Computed values

Within r²SCAN, In4Cd3 (R-3m) (at 4.5 GPa) (remark: doubtful) is found to have an electronic density of states near the Fermi level (within about 0.2 eV) of 0.384 states/eV per atom.

Within HSE12, Ta8Si (I4/mmm) is found to have an electronic density of states near the Fermi level (within about 0.2 eV) of 0.542 states/eV per atom.

Within optB88-vdW, CoFe2Se4 (C2/m) is found to have an electronic density of states near the Fermi level (within about 0.2 eV) of 0.785 states/eV per atom, a spin polarization near EF of -14.32 % and a largest single-site spin moment (m_max) of 0.917 Bohr magnetons.

Hf5Sb4 (I4/m) was studied in PBEsol, where its electronic density of states near the Fermi level (within about 0.2 eV) equals 0.929 states/eV per atom.

Rh2CuAl4 (I4/mmm) was studied in r²SCAN, where its electronic density of states near the Fermi level (within about 0.2 eV) equals 0.347 states/eV per atom.

Within optPBE-vdW, MoPd4Ag (Pmmm) ((010) in-plane biaxial strain of +2.4%) is found to have an electronic density of states near the Fermi level (within about 0.2 eV) of 0.611 states/eV per atom, a strain energy of 9.751 meV per atom and a mean in-plane stress (negative in compression) of 3.908 GPa.

Within PBEsol, D019 Ni3In (at 4 GPa) is found to have an electronic density of states near the Fermi level (within about 0.2 eV) of 1.130 states/eV per atom, a spin polarization near EF of -35.30 % and a largest single-site spin moment (m_max) of 0.160 Bohr magnetons.

Within OFR2, Fe7Pt (P4/mmm) is found to have an electronic density of states near the Fermi level (within about 0.2 eV) of 0.515 states/eV per atom, a spin polarization near EF of -22.91 % and a largest single-site spin moment (m_max) of 2.715 Bohr magnetons.